DFT results

Q: What does rev-vdW-DF2 with HSE06 band edges give for the Pd<sub>Li</sub> defect in ferroelectric LiNbO<sub>3</sub> (R3c) (chemical potentials referenced to the elemental phases) (remark: not checked against measurements)?
A: The formation energy with the Fermi level at midgap is 4.17 eV and the stable charge state q at midgap E<sub>F</sub> is 3 e.

Q: What does r2SCAN with HSE06 band edges give for the N<sub>i</sub> defect in rhombohedral perovskite AlLaO<sub>3</sub> (chemical potentials referenced to the elemental phases) (remark: a lower state may be missing; not checked against measurements)?
A: The formation energy with the Fermi level at midgap is 5.84 eV and the stable charge state q at midgap E<sub>F</sub> is -1 e.

Task: estimate the r2SCAN+rVV10 with HSE06 band edges result for Ta on Pb's site in galena (PbS) (Fm-3m) (with the pure elements as reservoirs) (remark: not checked against measurements).
Answer: formation energy with the Fermi level at midgap -0.77 eV and stable charge state q at midgap E<sub>F</sub> 3 e

Q: What does rev-vdW-DF2 with HSE06 band edges give for Cr on Cd's site in zinc-blende CdTe (F-43m) (with the pure elements as reservoirs) (remark: not checked against measurements)?
A: The formation energy with the Fermi level at midgap is 1.57 eV and the stable charge state q at midgap E<sub>F</sub> is 0.00 e.

Q: What does r2SCAN with HSE06 band edges give for Ba on Y's site in YAG (Y3Al5O12) (Ia-3d) (with the pure elements as reservoirs) (remark: not checked against measurements)?
A: The formation energy with the Fermi level at midgap is 4.75 eV and the stable charge state q at midgap E<sub>F</sub> is -1 e.

Task: estimate the rev-vdW-DF2 with HSE06 band edges result for Gd on Ba's site in tetragonal BaTiO3 (P4mm) (with the pure elements as reservoirs) (remark: the perfect host is probably unstable at 0 K; the guest's 4f shell is frozen; not checked against measurements).
Answer: formation energy with the Fermi level at midgap -1.62 eV and stable charge state q at midgap E<sub>F</sub> 1 e

Task: estimate the r2SCAN with HSE06 band edges result for the Sc<sub>Al</sub> defect in Al<sub>8</sub>As<sub>7</sub>Sb (F-43m) (ordered-alloy host, Wyckoff position 16e, coordinated by 4 As atoms (mean bond length 2.48 Å), elemental reservoirs) (remark: not checked against measurements).
Answer: formation energy with the Fermi level at midgap -0.64 eV and stable charge state q at midgap E<sub>F</sub> 0.00 e

Task: estimate the r2SCAN+rVV10 with HSE06 band edges result for Si on As's site in Al2SbAs (P-4m2) (an ordered alloy, with the pure elements as reservoirs) (remark: not checked against measurements).
Answer: formation energy with the Fermi level at midgap 1.80 eV and stable charge state q at midgap E<sub>F</sub> -1 e

Task: estimate the rev-vdW-DF2 with HSE06 band edges result for the C<sub>S</sub> defect in S<sub>3</sub>SeZn<sub>4</sub> (P-43m) (ordered alloy, chemical potentials referenced to the elemental phases) (remark: not checked against measurements).
Answer: formation energy with the Fermi level at midgap 5.30 eV and stable charge state q at midgap E<sub>F</sub> -1 e

Q: What does rev-vdW-DF2 with HSE06 band edges give for the Re<sub>Al</sub> defect in AlAs<sub>4</sub>In<sub>3</sub> (P-43m) (ordered alloy, chemical potentials referenced to the elemental phases) (remark: not checked against measurements)?
A: The formation energy with the Fermi level at midgap is 3.52 eV and the stable charge state q at midgap E<sub>F</sub> is 1 e.

Q: What does r2SCAN+rVV10 with HSE06 band edges give for Si on Sb's site in Al4Sb3As (P-43m) (an ordered alloy, with the pure elements as reservoirs) (remark: not checked against measurements)?
A: The formation energy with the Fermi level at midgap is 1.03 eV and the stable charge state q at midgap E<sub>F</sub> is -1 e.

Q: What does rev-vdW-DF2 with HSE06 band edges give for interstitial Mg in Ga7AlAs8 (F-43m) (an ordered alloy, with the pure elements as reservoirs) (remark: a lower state may be missing; not checked against measurements)?
A: The formation energy with the Fermi level at midgap is 1.29 eV and the stable charge state q at midgap E<sub>F</sub> is 2 e.

Q: What does r2SCAN with HSE06 band edges give for the C<sub>Al</sub> defect in luzonite-type AlAs<sub>4</sub>Ga<sub>3</sub> (ordered alloy, chemical potentials referenced to the elemental phases) (remark: not checked against measurements)?
A: The formation energy with the Fermi level at midgap is 5.20 eV and the stable charge state q at midgap E<sub>F</sub> is 1 e.

Task: estimate the rev-vdW-DF2 with HSE06 band edges result for the P<sub>i</sub> defect in Al<sub>7</sub>N<sub>8</sub>Sc (Cm) (ordered alloy, chemical potentials referenced to the elemental phases) (remark: a lower state may be missing; not checked against measurements).
Answer: formation energy with the Fermi level at midgap 5.89 eV and stable charge state q at midgap E<sub>F</sub> 0.00 e

Task: estimate the hybrid DFT (HSE06) result for the Ir<sub>Al</sub> defect in Al<sub>7</sub>BN<sub>8</sub> (Cm) (ordered alloy, Wyckoff position 4b coordinated by 4 N atoms at 1.90 Å on average, using elemental reservoirs) (remark: a hybrid suits this metal reservoir poorly; not checked against measurements).
Answer: formation energy with the Fermi level at midgap 6.75 eV, stable charge state q at midgap E<sub>F</sub> 0.00 e, E<sub>f</sub>(q = +3, E<sub>F</sub> = E<sub>VBM</sub>) 2.76 eV, E<sub>f</sub>(q = +2, E<sub>F</sub> = E<sub>VBM</sub>) 3.01 eV, E<sub>f</sub>(q = +1, E<sub>F</sub> = E<sub>VBM</sub>) 4.63 eV and E<sub>f</sub>(q = 0, E<sub>F</sub> = E<sub>VBM</sub>) 6.75 eV

Q: What does hybrid DFT (HSE06) give for the Ni<sub>i</sub> defect in CN<sub>4</sub>Si<sub>2</sub> (Aea2) (chemical potentials referenced to the elemental phases) (remark: a lower state may be missing; a hybrid suits this metal reservoir poorly; not checked against measurements)?
A: The formation energy with the Fermi level at midgap is 1.67 eV, the stable charge state q at midgap E<sub>F</sub> is 1 e, the E<sub>f</sub>(q = +2, E<sub>F</sub> = E<sub>VBM</sub>) is -2.67 eV, the E<sub>f</sub>(q = +1, E<sub>F</sub> = E<sub>VBM</sub>) is -1.22 eV, the E<sub>f</sub>(q = 0, E<sub>F</sub> = E<sub>VBM</sub>) is 2.09 eV and the E<sub>f</sub>(q = -1, E<sub>F</sub> = E<sub>VBM</sub>) is 6.17 eV.

Q: What does r2SCAN with HSE06 band edges give for the C<sub>Al</sub> defect in Al<sub>3</sub>InP<sub>4</sub> (P-43m) (ordered alloy, chemical potentials referenced to the elemental phases) (remark: not checked against measurements)?
A: The formation energy with the Fermi level at midgap is 5.34 eV and the stable charge state q at midgap E<sub>F</sub> is 1 e.

Task: estimate the rev-vdW-DF2 with HSE06 band edges result for interstitial Ti in 2H-MoTe2 (P63/mmc) (with the pure elements as reservoirs) (remark: a lower state may be missing; not checked against measurements).
Answer: formation energy with the Fermi level at midgap 0.61 eV and stable charge state q at midgap E<sub>F</sub> 0.00 e

Task: estimate the hybrid DFT (HSE06) result for the Ba<sub>Bi</sub> defect in α-Bi<sub>2</sub>Se<sub>3</sub> (chemical potentials referenced to the elemental phases) (remark: not checked against measurements).
Answer: formation energy with the Fermi level at midgap -2.90 eV, stable charge state q at midgap E<sub>F</sub> -1 e, E<sub>f</sub>(q = +1, E<sub>F</sub> = E<sub>VBM</sub>) -2.63 eV and E<sub>f</sub>(q = -1, E<sub>F</sub> = E<sub>VBM</sub>) -2.48 eV

Task: estimate the r2SCAN with HSE06 band edges result for the Pd<sub>Sc</sub> defect in cubic O<sub>3</sub>Sc<sub>2</sub> (Ia-3) (Wyckoff 8a site with 6 O neighbours, mean distance 2.12 Å, chemical potentials set to the elemental phases) (remark: not checked against measurements).
Answer: formation energy with the Fermi level at midgap 9.00 eV and stable charge state q at midgap E<sub>F</sub> -1 e

Task: estimate the rev-vdW-DF2 with HSE06 band edges result for the Zn<sub>Si</sub> defect in diamond cubic Si (chemical potentials referenced to the elemental phases) (remark: not checked against measurements).
Answer: formation energy with the Fermi level at midgap 2.01 eV and stable charge state q at midgap E<sub>F</sub> -2 e

Task: estimate the hybrid DFT (HSE06) result for interstitial Mn in WO3 (P21/c) (with the pure elements as reservoirs) (remark: a lower state may be missing; a hybrid suits this metal reservoir poorly; not checked against measurements).
Answer: formation energy with the Fermi level at midgap -4.75 eV, stable charge state q at midgap E<sub>F</sub> 2 e, E<sub>f</sub>(q = +4, E<sub>F</sub> = E<sub>VBM</sub>) -10.65 eV, E<sub>f</sub>(q = +3, E<sub>F</sub> = E<sub>VBM</sub>) -9.41 eV, E<sub>f</sub>(q = +2, E<sub>F</sub> = E<sub>VBM</sub>) -7.92 eV and E<sub>f</sub>(q = +1, E<sub>F</sub> = E<sub>VBM</sub>) -4.78 eV

Q: What does rev-vdW-DF2 with HSE06 band edges give for the Pt<sub>i</sub> defect in zinc-blende SeZn (chemical potentials referenced to the elemental phases) (remark: a lower state may be missing; not checked against measurements)?
A: The formation energy with the Fermi level at midgap is 2.28 eV and the stable charge state q at midgap E<sub>F</sub> is 0.00 e.

Q: What does hybrid DFT (HSE06) give for the Mg<sub>Si</sub> defect in zircon-type O<sub>4</sub>SiZr (chemical potentials referenced to the elemental phases) (remark: not checked against measurements)?
A: The formation energy with the Fermi level at midgap is 3.83 eV, the stable charge state q at midgap E<sub>F</sub> is -2 e and the E<sub>f</sub>(q = -2, E<sub>F</sub> = E<sub>VBM</sub>) is 10.29 eV.

Q: What does r2SCAN with HSE06 band edges give for Er on Al's site in Ga3AlP4 (P-43m) (an ordered alloy, with the pure elements as reservoirs) (remark: the guest's 4f shell is frozen; not checked against measurements)?
A: The formation energy with the Fermi level at midgap is 0.26 eV and the stable charge state q at midgap E<sub>F</sub> is 0.00 e.

Q: What does r2SCAN+rVV10 with HSE06 band edges give for the N<sub>i</sub> defect in CdI2-type HfS<sub>2</sub> (chemical potentials referenced to the elemental phases) (remark: a lower state may be missing; not checked against measurements)?
A: The formation energy with the Fermi level at midgap is 1.22 eV and the stable charge state q at midgap E<sub>F</sub> is -1 e.

Task: estimate the rev-vdW-DF2 with HSE06 band edges result for a substitutional vanadium impurity at the Ge site in Ge<sub>4</sub>S<sub>3</sub>Se (P-1) (ordered alloy, Wyckoff site 2i with 3 S neighbors at an average distance of 2.44 Å, chemical potentials of the pure elements) (remark: not checked against measurements).
Answer: formation energy with the Fermi level at midgap 0.05 eV and stable charge state q at midgap E<sub>F</sub> 0.00 e

Task: estimate the rev-vdW-DF2 with HSE06 band edges result for the Te<sub>P</sub> defect in zinc-blende AlP (chemical potentials referenced to the elemental phases) (remark: not checked against measurements).
Answer: formation energy with the Fermi level at midgap 0.72 eV and stable charge state q at midgap E<sub>F</sub> 1 e

Task: estimate the hybrid DFT (HSE06) result for the W<sub>i</sub> defect in Al<sub>3</sub>GaP<sub>4</sub> (P-43m) (ordered alloy, chemical potentials referenced to the elemental phases) (remark: a lower state may be missing; a hybrid suits this metal reservoir poorly; not checked against measurements).
Answer: formation energy with the Fermi level at midgap 4.12 eV, stable charge state q at midgap E<sub>F</sub> 1 e, E<sub>f</sub>(q = +3, E<sub>F</sub> = E<sub>VBM</sub>) 2.17 eV, E<sub>f</sub>(q = +2, E<sub>F</sub> = E<sub>VBM</sub>) 2.30 eV, E<sub>f</sub>(q = +1, E<sub>F</sub> = E<sub>VBM</sub>) 2.96 eV and E<sub>f</sub>(q = 0, E<sub>F</sub> = E<sub>VBM</sub>) 4.25 eV

Task: estimate the r2SCAN with HSE06 band edges result for Al on La's site in cubic La2O3 (Ia-3) (on the 24d site with 6 O neighbours at a mean 2.45 Å, with the pure elements as reservoirs) (remark: not checked against measurements).
Answer: formation energy with the Fermi level at midgap 2.97 eV and stable charge state q at midgap E<sub>F</sub> 0.00 e

Task: estimate the rev-vdW-DF2 with HSE06 band edges result for the Mo<sub>Ta</sub> defect in Aurivillius-phase Bi<sub>2</sub>O<sub>9</sub>SrTa<sub>2</sub> (Cmc2<sub>1</sub>) (chemical potentials referenced to the elemental phases) (remark: not checked against measurements).
Answer: formation energy with the Fermi level at midgap 2.70 eV and stable charge state q at midgap E<sub>F</sub> 1 e

Q: What does rev-vdW-DF2 with HSE06 band edges give for Fe on Hf's site in HfO2 (Pca21) (with the pure elements as reservoirs) (remark: not checked against measurements)?
A: The formation energy with the Fermi level at midgap is 7.10 eV and the stable charge state q at midgap E<sub>F</sub> is -1 e.